Simulation summary

Formula  Space group  Functional  Result
Ti4Rh3Pt2  C2/m  DFT-r2SCAN  mean Ti Bader volume 9.4 Å^3; mean Rh Bader volume 18.6 Å^3; mean Pt Bader volume 21.1 Å^3
Mg2ZrTiN4  P2/m  DFT-r2SCAN  E_hull 39 meV atom⁻¹; E_coh 5.67 eV per atom; theoretical density 4.75 g/cm3